At the PBEsol level, random vacancies on the Si sublattice of dipalladium silicide (Pd$_2$Si) [#189] (c = 12.2/100 per lattice site, or 37% relative to Si sites only) (remark: the lattice partly rebuilt itself on relaxing; a cell changed shape, which a film might not allow) shows a typical distance from Si to the nearest Si of 3.49 Å, a typical distance from Si to the nearest Pd of 2.34 Å and a typical distance from Pd to the nearest Pd of 2.69 Å.